Calculated properties

HSE06@PBE predicts that GeN4Si2 (010) (P2_1/m) (film thickness 4.5 Å) has a theoretical lowest direct band-gap energy E_dir of 1.885 eV.
DFT-PBEsol gives ordered AlP0.5As0.5 (11-20) (R3m) (film thickness 13.8 Å) a surface formation energy of 0.89 J/m2.
DFT-PBEsol predicts that a neutral Ba vacancy in BaAg2O2 (I41/amd) (30-atom cell, from the pure elements) has a ΔEf of 6.22 eV.
DFT-PBEsol gives Au substituting for Ni (site 2 of 3) in Ni3Al5 (P4/mmm) (16.7% Au) an electronic DOS in a window of about ±0.4 eV centered on the Fermi energy of 0.382 states/eV per atom.